DFT results

| compound | space group | functional | electron mean free path λ at 300 K (r2SCAN) [nm] |
|---|---|---|---|
| Li<sub>15</sub>Sb<sub>2</sub>Sn | #164 | phonons alone in r2SCAN, at 300 K | 13.0 |
| CO<sub>2</sub>Ti<sub>6</sub> | #162 | phonons alone in r2SCAN, at 300 K | 1.4 |
| SbSiTa | #129 | phonons alone in r2SCAN, at 300 K | 15.4 |
| Al<sub>4</sub>GaW | #182 | phonons alone in r2SCAN, at 300 K | 28.5 |
| Al<sub>5</sub>HLi<sub>2</sub> | #166 | phonons alone in r2SCAN, at 300 K | 15.0 |
| NiZn<sub>2</sub>Zr | #216 | phonons alone in r2SCAN, at 300 K | 5.1 |
| NbTaTc<sub>2</sub> | #225 | phonons alone in r2SCAN, at 300 K | 39.0 |
| BCSc | #187 | phonons alone in r2SCAN, at 300 K | 35.4 |